When V2GaSi (space group P6_3/mmc, hexagonal) is calculated with PET-OMAD-S (machine-learned potential), the formation energy is -0.01 eV per atom.
We ran HSE06 hybrid DFT on FeAlGe (space group I4mm, tetragonal) and found that its bulk modulus is 140 GPa.
We ran GAM on Sc2SbSe (space group R-3m, rhombohedral) and found that its lowest optical phonon at the zone centre (negative if imaginary) is 122.9 cm⁻¹.
We ran DFT-LDA on BaSnBi2 (space group Cmcm, orthorhombic) (remark: doubtful) and found that its density of states within about 0.2 eV of the Fermi level is 0.424 states/eV per atom.
When PbSiC2 (space group Pmm2) (at 2 GPa) is calculated with DFT-LDA, the volume is 14.3 Å³ per atom.
We ran PET-OMAD-S (machine-learned potential) on Mg2Hg2SSe3 (space group R3m) (+1.5% uniaxial strain along [1-100]) and found that its energy relative to the unstrained cell is 0.710 meV/atom and its uniaxial stress, positive in tension is 0.589 GPa.
We ran GGA-PBEsol on Ga4Al4P5As3 (space group Pmm2, orthorhombic) and found that its lowest optical phonon at the zone centre (negative if imaginary) is 67.73 cm⁻¹, its mean electronic relative permittivity is 10.24, its onset of strong absorption (10 per μm) is 2.494 eV, its reflectance at 589 nm is 34.63 %, its refractive index at 589 nm is 3.855 and its extinction coefficient at 589 nm is 0.123.
We ran r2SCAN meta-GGA on CaSiH6 (space group R-3) and found that its calculated smallest direct gap is 3.797 eV.
When Y5Nb2O12 (space group C2/m, monoclinic) (+1% biaxial strain in the (001) plane) is calculated with GGA-PBEsol, the density of states within about 0.4 eV of the Fermi level is 0.081 states/eV per atom, the energy relative to the unstrained cell is 2.209 meV/atom and the mean in-plane stress, positive in tension is 2.891 GPa.
When VCu3 (space group P6_3/mmc, hexagonal) is calculated with OFR2, the density of states within about 0.2 eV of the Fermi level is 0.905 states/eV per atom and the largest spin moment on one atom is 1.935 μB.
When iron(IV) chloride (space group I-42m, tetragonal) is calculated with DFT-LDA, the density of states within about 0.2 eV of the Fermi level is 0.984 states/eV per atom, the spin polarisation near the Fermi level is 100 % and the largest spin moment on one atom is 3.240 μB.
When C4H8N10O8 (space group P-1, triclinic) is calculated with r2SCAN+D4 (remark: doubtful), the hole mass (harmonic mean over directions) is 6.840 m_e.
We ran r2SCAN meta-GGA on KLaSn2O6 (space group P4/mmm) (-2.4% uniaxial strain along [100]) and found that its volume is 13.3 Å³ per atom.
We ran HSE06@PBE on Ag2PbGeO4 (space group P-6m2) and found that its calculated band gap is 1.26 eV.
When Co4PtPd4 (space group I4/mmm, tetragonal) (on the lattice of Co4PtNi4) is calculated with GGA-PBEsol, the density of states within about 0.2 eV of the Fermi level is 0.738 states/eV per atom, the spin polarisation near the Fermi level is -38.86 % and the largest spin moment on one atom is 1.668 μB.
When Y2Zr2Se7 (space group C2/m, monoclinic) is calculated with MACE-MPA-0 (machine-learned potential), the lowest optical phonon at the zone centre (negative if imaginary) is 15.50 cm⁻¹.
When C15H7Cl2N4O2 (space group P2_1/c, monoclinic) (at 2 GPa) is calculated with rev-vdW-DF2, the calculated smallest direct gap is 0.310 eV.
We ran GFN1-xTB (tight binding) on SnSi2 (space group Imma) and found that its volume is 18.6 Å³ per atom.
When Ta4CrC4 (space group I4/m, tetragonal) (on the lattice of Ta4NbC4) is calculated with GGA-PBEsol, the density of states within about 0.2 eV of the Fermi level is 0.362 states/eV per atom, the spin polarisation near the Fermi level is -21.88 % and the largest spin moment on one atom is 0.458 μB.
We ran r2SCAN meta-GGA on Cs2ScI5 (space group P4/mmm, tetragonal) and found that its volume is 50.9 Å³ per atom.
When Cd3Mg3SSe5 (space group Cm, monoclinic) is calculated with MACE-MPA-0 (machine-learned potential), the lowest optical phonon at the zone centre (negative if imaginary) is 34.40 cm⁻¹.
When Sc2Au2Zn3 (space group C2/m, monoclinic) (+2.4% biaxial strain in the (100) plane, other dimensions held) is calculated with GGA-PBEsol, the calculated band gap is 0.00 eV.
When Ti2Ta5 (space group I4/mmm, tetragonal) (-3.6% biaxial strain in the (100) plane, other dimensions held) is calculated with r2SCAN meta-GGA, the density of states within about 0.2 eV of the Fermi level is 1.485 states/eV per atom, the energy relative to the unstrained cell is 56.91 meV/atom and the mean in-plane stress, positive in tension is -15.17 GPa.
When BiTaS4 (space group C2/m, monoclinic) is calculated with HSE06+D3(BJ), the calculated band gap is 0.00 eV.